Computed values

LaNi<sub>4</sub>Sc (#216), Hf<sub>Sc</sub> defect, 1 in 4 by r²SCAN => substitutional energy 0.59 eV